First-principles data

ωB97X-D3(BJ) run on CrO2Cl + SiH3Cl abstraction channel of the gas-phase CrO2Cl2 + SiH3 reaction finished: bond length r(Cr–Cl) (reactant 1, reacting bond) = 2.11 Å, Mayer bond order in reactant 1 of the Cr–Cl bond involved in the reaction = 1.05, atomic charge of Cr in the first reactant from Hirshfeld population analysis = 0.70 e